Simulation summary

TaWMo3Cu (space group R3m)
functional: EAM (force field)
remark: without LO-TO splitting
top zone-centre optical mode: 360 cm^-1